Simulation summary

| Formula | Space group | Case | Method | γ_surf [J m-2] |
|---|---|---|---|---|
| clinopyroxene CaZnGe2O6 | #15 | (1 1 0) slab, terminated by GeO2 over O | DFT (r2SCAN) | 0.91 |
| Ta3GeN | #63 | (1 3 0) slab, terminated by Ge over Ta | DFT (r2SCAN) | 1.31 |
| Ca2SiSe4 | Pnma | (110) surface, ending in Se over Se | r2SCAN+rVV10 | 0.80 |
| δ′-SrSiO3 | P21/c | (001) surface, ending in O over SrO | DFT (r2SCAN) | 0.90 |
| Ba2Si3O8 (dibarium trisilicate) | #4 | (1 0 0) slab, terminated by O over Ba | DFT (r2SCAN) | 0.81 |
| UO2Br | #63 | (0 1 0) slab, terminated by Br over UO | r2SCAN+rVV10 | 0.12 |
| La2MgPd4Al3 | #115 | (1 1 2) slab, terminated by Al over Pd | DFT (r2SCAN) | 1.09 |
| NiCr2Se4 | #12 | (1 0 0) slab, terminated by half a layer of Ni over Se | DFT (r2SCAN) | 0.62 |